{"compound": "Cu2GaAlO4", "space_group": "P-3m1", "system": "self-trapped electron", "method": "r²SCAN", "remark": "no self-trapped carrier was found", "polaron binding energy [eV]": 0.00}
{"compound": "Sr2SnS4", "space_group": "Ama2", "system": "self-trapped hole", "method": "r2SCAN+rVV10", "polaron binding energy [eV]": 0.26, "level position above the VBM [eV]": 0.94, "lattice deformation energy [eV]": 0.68}
{"compound": "zinc blende magnesium sulfide", "system": "self-trapped hole polaron", "method": "r²SCAN", "polaron binding energy [eV]": 0.23, "level position above the VBM [eV]": 1.07, "lattice deformation energy [eV]": 0.84}
{"compound": "BaSm2PtO5", "space_group": "P4/mbm", "system": "self-trapped hole", "method": "r²SCAN", "polaron binding energy [eV]": 0.41, "level position above the VBM [eV]": 1.18, "lattice deformation energy [eV]": 0.77, "barrier height for site-to-site hopping [eV]": 0.25}
{"compound": "HfS2 (hafnium disulfide)", "space_group": "No. 166", "system": "small electron polaron", "method": "r2SCAN+rVV10", "remark": "no self-trapped carrier was found", "polaron binding energy [eV]": 0.00}
{"compound": "LiBeN", "space_group": "P21/c", "system": "self-trapped electron", "method": "r²SCAN", "remark": "no self-trapped carrier was found", "polaron binding energy [eV]": 0.00}
{"compound": "Al4SiC4", "space_group": "P63mc", "system": "self-trapped electron", "method": "r²SCAN", "remark": "no self-trapped carrier was found", "polaron binding energy [eV]": 0.00}
{"compound": "Rh2O3(II)-type gallium oxide", "system": "self-trapped hole polaron", "method": "r²SCAN", "polaron binding energy [eV]": 0.76, "level position above the VBM [eV]": 2.06, "lattice deformation energy [eV]": 1.30}
{"compound": "Cu2HgGeSe2S2", "space_group": "C2", "system": "self-trapped hole", "method": "r²SCAN", "remark": "no self-trapped carrier was found", "polaron binding energy [eV]": 0.00}
{"compound": "Zn3TeSe2", "space_group": "No. 9", "system": "self-trapped hole polaron", "method": "r2SCAN+rVV10", "remark": "no self-trapped carrier was found", "polaron binding energy [eV]": 0.00}
{"compound": "MgSiAsP", "space_group": "Cc", "system": "self-trapped hole", "method": "r²SCAN", "remark": "no self-trapped carrier was found", "polaron binding energy [eV]": 0.00}
{"compound": "Rb4Th2P6Se18", "space_group": "No. 2", "system": "self-trapped hole polaron", "method": "r2SCAN+rVV10", "polaron binding energy [eV]": 0.20, "level position above the VBM [eV]": 0.49, "lattice deformation energy [eV]": 0.29}